Computed values

formula & symmetry & system & theory & remark & result \\
\hline
Σ3 (111)[1-10] symmetric tilt grain boundary of CsCl-structured NiAl with substitutional Mn on Al sites & - & with 1.76 solute atoms per square nanometre & RPBE & not checked against measurements & segregation energy from the same sort of site in bulk NiAl (negative if bound) at the most stable site -0.06 eV \\
splitting of adsorbed cyclo[CH(SiI3)CHCHCHCH] into adsorbed Cp and adsorbed SiI3 on the Si-terminated (10-12) facet of TaSi2 & - & - & harmonic transition-state theory on r²SCAN+rVV10//rev-vdW-DF2 & the same calculation in rev-vdW-DF2 missed its lab check on barriers & log10 of the forward rate coefficient in s⁻¹ at 200 °C 2.3; log10 of the forward rate coefficient in s⁻¹ at 300 °C 4.5; log10 of the forward rate coefficient in s⁻¹ at 400 °C 6.0; log10 of the backward rate constant in site⁻¹ s⁻¹ at 300 °C and unit coverages -2.1; log10 of the reaction probability per gas-surface collision at 300 °C -1.5 \\
gaseous HfCp2F2 & - & name: bis(cyclopentadienyl)difluorohafnium & B2GP-PLYP-D3(BJ)//ωB97X-D3(BJ) & not checked against measurements; more diffuse functions might bind the anion more; the ion is at best metastable & vertical detachment energy of the anion 0.15 eV \\
amorphous SiO2 with 4.1 OH per nm² & - & reaction O-H* + AlMe2(OiPr) → O-AlMe(OiPr)* + CH4 (AlMe2(OiPr) = isopropoxodimethylaluminium) at a full inhibitor layer of acetic acid (bound by AcOH + OH* → C2H3O2* + H2O; 3.4 per nm²), 1.45 nm² cell & HSE06-D3(BJ)//r²SCAN+rVV10 & not checked against measurements; one patch of a glass that a learned potential made; the separated products may be too high; the slab has a lower form & ΔE, separated reactants → separated products -2.34 eV \\
shorted PbZr0.5Ti0.5O3 FeCAP (P4mm phase, (001) orientation) with SrO-terminated SrIrO3(001) on both sides & - & 17 cation planes thick, ending in (Zr,Ti)O2, ordered alloy, cubic perovskite SrIrO3 strained to fit the film, abrupt single-domain model & PBEsol on r²SCAN+rVV10 geometries & the same calculation in HSE06 missed its lab check; sensitive to spin; a band edge is near the Fermi level in r2SCAN+rVV10, so carriers may spill into the film & electron Schottky barrier height with polarization pointing away from the interface 1.89 eV; n-type Schottky barrier with polarisation pointing towards the interface -0.03 eV; hole injection barrier at the electrode from which the polarization points away 0.54 eV; hole Schottky barrier height with polarization pointing toward the interface 2.46 eV \\
amorphous Si3N4 with 4.3 NH2 and 4.3 NH per nm² & - & reaction triazole → C2H2N3* + H* (by N-H scission, opening one of the surface's Si-N bonds; triazole = 1,2,4-triazole), 1.16 nm² cell, gas at 10 Pa & transition-state theory on optB88-vdW//r²SCAN+rVV10 & r2SCAN+rVV10 missed its lab check on sticking probabilities; a lower path may exist; an unconfirmed saddle; its edge-sharing tetrahedra may be unusually reactive; one patch of a glass that a learned potential made; the product can fall back, so it assumes a further step that takes 1 s; the slab has a lower form; with estimated vibrations & log10 of the site-normalised net rate (s⁻¹) at 150 °C, parallel reactions not considered -2.6; log10 of the site-normalised net rate (s⁻¹) at 250 °C, parallel reactions not considered -4.6; log10 of the site-normalised net rate (s⁻¹) at 350 °C, parallel reactions not considered -6.1; log10 of the site-normalised net rate (s⁻¹) at 450 °C, parallel reactions not considered -7.1 \\
gas-phase dissociative ionization e⁻ + Zn(OEt) → Zn + OEt⁺ (rearranged) + 2 e⁻ & - & - & CCSD(T)//ωB97X-D3(BJ) & not checked against measurements & thermochemical onset at 0 K 7.61 eV \\
amorphous In-Ga-Zn oxide (In:Ga:Zn = 1:1:4) & - & In atom (bonded to 6 O; 3.53 Å from the defect) at an O vacancy holding two H (charge +2; as one H on metal and a hydroxyl; the missing O was bonded to 1 In and 3 Zn; nearest metals Zn at 1.9 Å, Zn at 2.0 Å, Zn at 2.4 Å, In at 2.6 Å and Ga at 3.1 Å) & DFT (r2SCAN) & such values missed their lab check, which had only other elements; a learned potential made the glass & quadrupole coupling constant C_Q of ¹¹⁵In 109 MHz; asymmetry parameter of the nuclear quadrupole interaction 0.45 \\
holes self-trapped as a peroxide in the +2 charge state in amorphous indium gallium oxide (In:Ga atomic ratio 2:1) & - & charge +2, as a peroxide ion, with O bonded to In at 2.17 Å, In at 2.24 Å, In at 2.30 Å, and O bonded to Ga at 1.85 Å & DFT (r2SCAN) & a learned potential made the glass & bond length d(O-O) 1.471 angstrom; highest harmonic vibrational frequency of the defect atoms (host fixed) 897 cm^-1; ⟨q_Bader⟩ of those O atoms -0.68 e \\
BPSG (Si28B6P4O75 model, Si:B:P = 14:3:2) & - & one Kr atom & transition-state theory on r²SCAN on r²SCAN+rVV10 geometries & not checked against measurements; the glass is a bond-switching model; uncertain by an order of magnitude or more; a real film may be far more permeable; in some cells counted from a lower form of the glass & log10 P (P in mol m⁻¹ s⁻¹ Pa⁻¹, dilute gas, 25 °C, median of 5 cells) -45.6; log10 P (P in mol m⁻¹ s⁻¹ Pa⁻¹, dilute gas, 200 °C, median of 5 cells) -34.0; log10 P (P in mol m⁻¹ s⁻¹ Pa⁻¹, dilute gas, 400 °C, median of 5 cells) -28.1; log10 P (P in mol m⁻¹ s⁻¹ Pa⁻¹, dilute gas, 900 °C, median of 5 cells) -22.1 \\
InP & #216 & C solute atom at an In lattice site, coherent TB on (111),, rotation twin, q = +1 & HSE06 on r²SCAN geometries (VASP) & not checked against measurements; uncertain by about 0.005 eV from the potential step across the fault & dopant segregation energy at the site closest to the fault plane, taken from the side of the polar fault with the lower dopant energy, negative values meaning segregation is favored 0.043 eV; minimum segregation energy over sites near the planar fault, for the side of the polar fault on which the defect has the lower energy, negative if bound to the fault -0.035 eV \\
a-In–Ga–Zn–O with cation ratio In:Ga:Zn = 3:1:2 & - & O atom (bonded to 3 Ga; 3.70 Å from the defect) at interstitial H (charge +1; as a hydroxyl; nearest metals Zn at 2.4 Å, In at 2.5 Å, In at 2.7 Å, Ga at 3.0 Å and In at 3.0 Å) & DFT (r2SCAN) & not checked against measurements; a learned potential made the glass; without the cell's charged background, about 0.2 eV higher per unit of positive charge; with the core hole its sign may differ & initial-state O 1s core-level binding energy shift relative to the O average in the defect-free film 0.81 eV; initial-state O 1s core-level shift (CLS) from the same atom's binding energy in the pristine structure 0.00 eV \\
amorphous Al2O3 with 7.2×10¹⁴ OH/cm² & - & dicarbonyl(cyclopentadienyl)cobalt adsorbed, A = 1.11 nm² per cell & ωB97M-V//r²SCAN+rVV10 & not checked against measurements; includes a surface proton's move; one patch of a glass that a learned potential made; the slab has a lower form & molecular adsorption energy (negative if bound) -0.89 eV \\
wurtzite GaN & #186 & (Ca_Ga + Va_N) complex, total spin moment of 1 μB in the +1 charge state and 0 μB in the 0 charge state & hybrid DFT (HSE06) & such energies were too low in their lab check & vertical photoluminescence energy for electron capture at charge +1 1.32 eV; optical ionization energy (vertical) for electron detrapping from charge 0 3.13 eV; vertical luminescence energy for valence-band hole capture, initial defect charge 0 0.08 eV; Franck-Condon photoionization energy for hole release from charge +1 1.90 eV \\
SiHOC(CH3)(CHC(CH3)(O)) adsorbed on Co/Si-terminated CoSi(100) & - & - & rev-vdW-DF2 & - & longest C-O bond length in the adsorbate 1.41 angstrom; O–Si bond length in the adsorbate 1.68 angstrom; Si–H bond length in the adsorbate 1.64 angstrom \\
an isolated pair of neutral Ne and Os atoms & - & lowest electronic state found & scalar-relativistic r²SCAN & - & energy of the second-lowest electron configuration found relative to the lowest at r = 0.3 Å 0.46 eV; energy of the second-lowest electron configuration found relative to the lowest at r = 0.35 Å 0.51 eV; energy of the second-lowest electron configuration found relative to the lowest at r = 0.4 Å 0.27 eV; energy of the second-lowest electron configuration found relative to the lowest at r = 0.45 Å 0.15 eV; energy of the second-lowest electron configuration found relative to the lowest at r = 0.5 Å 0.24 eV; energy of the second-lowest electron configuration found relative to the lowest at r = 0.8 Å 0.91 eV \\
F + Ar system (two neutral atoms in free space) & - & lowest-energy electronic solution found, vs. two non-interacting atoms & scalar-relativistic ωB97M-V & not checked against measurements & interatomic potential at 0.35 Å 1063.3 eV; interatomic potential at 0.4 Å 777.0 eV; interatomic potential at 0.45 Å 588.3 eV; interatomic potential at 0.5 Å 450.6 eV; interatomic potential at 0.6 Å 255.0 eV; interatomic potential at 0.7 Å 143.4 eV \\
CCCC(C)O adsorbate on the aluminum-terminated (001) face of θ-CuAl2 & - & - & rev-vdW-DF2 & the surface itself rearranges & net Bader charge of the adsorbate -4.47 e; ΔΦ (after minus before adsorption) at one adsorbate per 1.46 nm² 0.50 eV; largest harmonic frequency of the adsorbed species 1913 cm^-1 \\
single cobalt adatom at an A-type step, with its square microfacet, on Cu(111) & - & - & transition-state theory on PBEsol with r²SCAN+rVV10's prefactor & the same calculation in r2SCAN+rVV10 missed its lab check on barriers; the prefactor is assumed, and may be tenfold off & rate constant k(25 °C) per path for descent of the step by the exchange mechanism 2.1e+07 s⁻¹; rate constant k(100 °C) per path for descent of the step by the exchange mechanism 2e+08 s⁻¹; rate constant k(250 °C) per path for descent of the step by the exchange mechanism 2.7e+09 s⁻¹; rate constant k(400 °C) per path for descent of the step by the exchange mechanism 1.1e+10 s⁻¹ \\
outward diffusion of H at the Mo(110) surface & - & the most weakly bound atom of an adsorbed layer of 14.3 H atoms/nm² (8 per cell), with the others left on the surface, from its most stable site up to 2.15 Å deep to that on the surface, no tunneling & RPBE + harmonic transition-state theory on rescaled rev-vdW-DF2 geometries and vibrations & not checked against measurements; rough, as the saddle is mainly a motion of other atoms; the saddle leads to a state with another adatom moved & log₁₀(k/s⁻¹) at 200 °C 12.8; log₁₀(k/s⁻¹) at 300 °C 12.9; log₁₀(k/s⁻¹) at 400 °C 13.0 \\
Ir3Ge7 & Im-3m & r2SCAN structure & PBEsol + Boltzmann transport with a constant relaxation time & the same calculation in r2SCAN missed its lab check on Hall coefficients for a constant mean free path & ordinary R_H (295 K, B → 0) 66.8 ×10⁻¹⁰ m³/C \\
bare TiN(100) versus amorphous Al2O3 with 7.2 OH per nm² & - & initial uptake of bis(ethylbenzene)molybdenum after the inhibitor aniline (100 Pa; a full layer wherever it stays), precursor pressure at the surface 10 Pa & transition-state theory on rev-vdW-DF2//r²SCAN+rVV10 (no better than guessing on published processes) & this method missed its lab check on sticking probabilities; first steps on ideal surfaces, not a film's selectivity; one patch of a glass that a learned potential made; the slab has a lower form; this approach missed its lab check on selectivity; uptake on TiN(100) may be too low & decimal log of the ratio of uptake rates on TiN(100) and on Al2O3 at 150 °C -39.3 \\
Cl_Ti at the (131) twin boundary in C54 TiSi2 & - & substituting on the most compressed Ti site, one solute atom per 0.73 nm², with a the shortest axis and c the longest & DFT (r2SCAN) & not checked against measurements; the solute relaxes over 1 Å off that site & solute segregation energy, referenced to a substitutional site in bulk TiSi2 (negative values favour segregation) -0.12 eV \\
gaseous TiF2(OH)⁻ & - & singlet, anion of: difluoro(hydroxo)titanium & r²SCAN-D4//ωB97X-D3(BJ) & - & ΔE_elec(triplet − singlet) 0.12 eV \\
beta-SiC & - & (Va_Si + H_i) complex, 3C polytype, charge -1, spin 1, about C3v symmetry, nucleus: Si with 4 C at 1.88 to 1.89 Å, 4.65 Å from the atom with the most spin, mean of 6 alike & hybrid DFT (HSE06) & - & Voronoi spin population of the atom 0.004 electrons; p-orbital spin population in the atom's PAW sphere 0.002 electrons; d contribution to the site's PAW-sphere spin magnetisation 0.001 electrons \\
LaAlO3 with the perovskite structure & - & (001) film at +3% biaxial strain, space group Imma, pseudocubic axes a ≤ b & r²SCAN+rVV10 & not checked against measurements & a-axis length 3.894 angstrom; length of lattice vector b 3.894 angstrom; cell length c 3.696 angstrom; unit-cell volume per formula unit (V/Z) 56.05 Å3; ⟨B–X–B⟩ angle (B = octahedral cation, X = bridging anion) 168.2 deg \\
Ti (single atom) / free-standing 1L h-BN with divacancy & - & - & RPBE on r²SCAN+rVV10 geometries & not checked against measurements; leaving the opening costs more & E_b for penetration through the sheet, from the landing site 0.68 eV \\
amorphous Ga2O3 & - & Ga atom (bonded to 4 O at 1.83 to 1.89 Å) (the lower in coupling of 2 such), pristine, quenched model 2 & DFT (r2SCAN) & such values missed their lab check; a learned potential made the glass & C_Q(⁷¹Ga) 11.7 MHz; asymmetry parameter of the nuclear quadrupole interaction 0.87 \\
gas-phase dissociation SiMe2(nBu) → SiMe2 + nBu & - & - & ωB97M-V//ωB97X-D3(BJ) & not checked against measurements & bond dissociation energy D_0 2.42 eV \\
slab of Si0.5Ge0.5(100) with OH and H bonded to the Si and Ge atoms of each dimer, respectively, on alternating sides of the row & - & etch step (*Ge)(*GeH)(*Si)Si(OH) + H2O(g) + H2O(g) → (*Ge)(*Si)Si(OH)2 + *GeH2 + H2O(g) (H2O breaking the Si-Ge dimer bond, with a second H2O as the proton's relay), target Si bound before the step to O at 1.66 Å, another Si at 2.36 Å and two Ge neighbours at 2.40 and 2.46 Å, 2.46 Å bond severed, in-plane cell area 1.22 nm² & transition-state theory on HSE06-D3(BJ)//r²SCAN+rVV10 & r2SCAN+rVV10 missed its lab check on barriers; a higher saddle may lie on the way; one random arrangement of the alloy & log base 10 of the per-second reaction rate constant of the adsorbed species at 25 °C -6.6; log base 10 of the per-second reaction rate constant of the adsorbed species at 250 °C 0.7; log base 10 of the per-second reaction rate constant of the adsorbed species at 600 °C 4.5 \\
clean Si(001)-2×1 with +3.0% in-plane biaxial strain & - & reaction P (adatom) + Si (top layer) → P (top layer) + Si (adatom) (an adatom's exchange into the top layer), A = 2.51 nm² per surface cell & RPBE//r²SCAN+rVV10 & not checked against measurements; a bare dimer is flat rather than buckled in some state; a structure isn't fully relaxed; its electronic state is in doubt; on this stretched face a flat dimer may be lower & E_act 1.05 eV; energy barrier of the reverse step 1.23 eV \\
gaseous Ru(dmbd)(CO)3 & - & name: tricarbonyl(2,3-dimethylbutadiene)ruthenium & ωB97X-D3(BJ) & - & shortest centre–ligand Ru–C bond distance 1.924 angstrom; longest Ru–C distance from the central atom to a ligand 2.183 angstrom; min ∠C-Ru-C 93 deg; maximum C-Ru-C angle 99 deg; smallest C-Ru-dmbd angle 119 degrees; largest C-Ru-dmbd angle 121 degrees \\